DFT results

| Formula | Symmetry | System | Theory | Remark | Mean radial displacement of the defect's first coordination shell (positive outward) [Å] | Maximum displacement of a host atom from its unrelaxed position [Å] |
|---|---|---|---|---|---|---|
| ordered InAs0.25Sb0.75 | P-1 | neutral antisite indium on the antimony sublattice (site 2 of 2), simulation box of 32 atoms | GGA-PBEsol | - | 0.127 | 0.200 |
| ordered In0.25Ga0.75Se0.75S0.25 | R3m | neutral gallium vacancy defect (next to 1 In and 3 Se), simulation box of 32 atoms | r2SCAN+D3(BJ) | - | -0.563 | 1.118 |
| CsNiBr3 | P63/mmc | neutral Br vacancy, 30-atom cell | r2SCAN meta-GGA | - | 0.156 | 0.182 |
| InPt3 | C2/m | neutral platinum vacancy defect (site 1 of 3), simulation box of 32 atoms | r2SCAN meta-GGA | - | -0.050 | 0.137 |
| ordered Ge0.0625Si0.9375 | R3 | neutral silicon vacancy defect (site 6 of 7), simulation box of 32 atoms | r2SCAN meta-GGA | - | -0.372 | 1.135 |
| Y2Au3AgGa4 | P-4m2 | neutral Au-on-Ga antisite (site 3 of 3), 30-atom cell | r2SCAN meta-GGA | - | 0.110 | 0.387 |
| In6N3PAs2 | Cm | neutral antisite indium on the arsenic sublattice (site 2 of 2), simulation box of 36 atoms | r2SCAN meta-GGA | - | 0.115 | 0.239 |
| Ga2Co3Mn | P-3m1 | neutral antisite gallium on the manganese sublattice, simulation box of 36 atoms | r2SCAN meta-GGA | doubtful | -0.036 | 0.078 |
| Al3Cu2RhHf3 | P31m | neutral antisite aluminum on the copper sublattice, simulation box of 54 atoms | r2SCAN meta-GGA | - | 0.057 | 0.086 |
| WTa3Se8 | Cm | neutral selenium vacancy defect (site 8 of 8), simulation box of 36 atoms | r2SCAN+D3(BJ) | - | 0.356 | 0.864 |
| VIr2Co | P4/mmm | neutral Ir vacancy, 32-atom cell | r2SCAN meta-GGA | - | -0.026 | 0.086 |
| Al2Ga4PAs5 | Pm | neutral aluminum vacancy defect (site 1 of 2), simulation box of 24 atoms | GGA-PBEsol | - | -0.294 | 0.384 |
| Ga2V2Nb | P4/mbm | neutral antisite niobium on the vanadium sublattice, simulation box of 30 atoms | r2SCAN meta-GGA | - | 0.060 | 0.092 |
| Hf2AlN MAX phase | P63/mmc | neutral N vacancy, 32-atom cell | r2SCAN meta-GGA | - | 0.042 | 0.044 |
| Ga3Zn7 | P-1 | neutral zinc vacancy defect (site 3 of 4), simulation box of 30 atoms | GGA-PBEsol | - | -0.099 | 0.434 |
| MgPt6Pd | Fm-3m | neutral Pd-on-Mg antisite, 32-atom cell | r2SCAN meta-GGA | - | 0.011 | 0.011 |